At the r²SCAN shifted to the HSE06 gap level, calcium plutonium oxide (CaPu₄O₁₂) (space group C2/m, No. 12) shows a zero-frequency electronic refractive index of 2.27, a high-frequency dielectric constant ε∞ of 5.15, a refractive index at a wavelength of 589 nm of 2.78, a birefringence in the long-wavelength limit of 0.306, a birefringence (λ = 589 nm) of 0.749 and an E_onset (direct absorption, α = 1/μm) of 2.13 eV.

At the r²SCAN shifted to the HSE06 gap level, RaAgF4 (space group I4/mcm) shows a zero-frequency electronic refractive index of 1.60, a high-frequency dielectric constant ε∞ of 2.55, a refractive index at a wavelength of 589 nm of 1.63, a birefringence in the long-wavelength limit of 0.058, a birefringence (λ = 589 nm) of 0.075 and an Abbe number (νd) of 21.

At the r²SCAN shifted to the HSE06 gap level, strontium palladium oxide (SrPdO₃) (space group R3̄c, No. 167) shows a zero-frequency electronic refractive index of 3.81, a high-frequency dielectric constant ε∞ of 14.5, a refractive index at a wavelength of 589 nm of 5.41, a birefringence in the long-wavelength limit of 0.182, a birefringence (λ = 589 nm) of 0.366 and an E_onset (direct absorption, α = 1/μm) of 1.23 eV.

At the r²SCAN+U shifted to the HSE06 gap level, lithium gallium vanadium oxide (LiGaVO₄) (space group C2/m, No. 12) shows a zero-frequency electronic refractive index of 2.07, a high-frequency dielectric constant ε∞ of 4.30, a refractive index at a wavelength of 589 nm of 2.16, a birefringence in the long-wavelength limit of 0.156, a birefringence (λ = 589 nm) of 0.191 and an E_onset (direct absorption, α = 1/μm) of 2.70 eV.